Calculated properties

We ran PET-MAD-S 1.6 (machine-learned potential) on Na3As-type rubidium antimonide and found that its lowest optical phonon frequency at Γ (imaginary shown as negative) is 31.79 cm⁻¹. When t-zirconia (-1.2% uniaxial strain parallel to [001]) is calculated with PBEsol, the lowest optical phonon frequency at Γ (imaginary shown as negative) is 129.8 cm⁻¹.